{"formula": "La₈Ir₃PdAu₄", "sg": "R-3m, no. 166", "case": "V_Ir⁰ defect, periodic cell with 32 atoms", "xc": "r²SCAN", "average displacement of first-nearest-neighbor atoms away from the defect site [Å]": 0.136, "largest atomic shift in the host crystal [Å]": 0.158}
{"formula": "BaAg₂BSe₄", "sg": "I-42m, no. 121", "case": "(100)-oriented surface, film 17.0 angstroms in thickness", "xc": "SevenNet-0 (machine-learned potential)", "E_surf [J/m^2]": 0.22}
{"formula": "TiTa₅C₃", "sg": "R3, no. 146", "case": "Oᵢ⁰ defect, pure-element reservoirs, 36-atom supercell", "xc": "r2SCAN+D3(BJ)", "energy of formation [eV]": -3.27}
{"formula": "MoIr5Al4", "sg": "P4/mmm", "case": "(101) surface, 5.7 Å film", "xc": "GGA-PBEsol", "D(E) averaged from about 0.2 eV below to about 0.2 eV above EF [states/eV per atom]": 0.567}
{"formula": "Nb₂O₅", "sg": "P-1, no. 2", "case": "Ge_Nb defect, substitution level 1/8", "xc": "r²SCAN", "remark": "doubtful", "calculated widest band gap in the vicinity of the Fermi level [eV]": 1.382, "measured": "undoped Nb2O5 (phase not stated): band gap = 3.4 eV (approximate)"}
{"formula": "W₂TiSiC₄", "sg": "P3m1, no. 156", "case": "N_C defect (next to 4 W), substitution level 1/16", "xc": "r²SCAN", "remark": "doubtful: the average over energy may be far from the value at the Fermi level itself, and can even change the other way", "D(E) averaged from about 0.4 eV below to about 0.4 eV above EF [states/eV per atom]": 0.392}
{"formula": "Al₂GaB₃N₆", "sg": "P31m, no. 157", "case": "(10-10)-oriented surface, film 12.8 angstroms in thickness", "xc": "r²SCAN", "E_surf [J/m^2]": 0.92}
{"formula": "Ti3Pd4Sb4", "sg": "I-42m", "xc": "TASK", "calculated band-gap energy [eV]": 0.87}
{"formula": "IrRh₄Al₅", "sg": "P4/mmm, no. 123", "xc": "DFT-LDA", "D(E) averaged from about 0.4 eV below to about 0.4 eV above EF [states/eV per atom]": 0.324}
{"formula": "RhPtCu₆", "sg": "P4/mmm, no. 123", "xc": "r²SCAN", "lattice parameter a [Å]": 3.667, "unit cell dimension c [Å]": 7.326}
{"formula": "MgFe₄Sn₆", "sg": "I-42m, no. 121", "case": "(001)-oriented surface, film 9.5 angstroms in thickness", "xc": "BEEF-vdW", "remark": "doubtful: it includes the strain energy of another functional's geometry", "E_surf [J/m^2]": 0.75}
{"formula": "In₅Ga₃N₈", "sg": "Pm, no. 6", "xc": "DD-RSH-CAM", "calculated widest band gap in the vicinity of the Fermi level [eV]": 1.334, "calculated E_gap (HOMO-LUMO) [eV]": 1.334}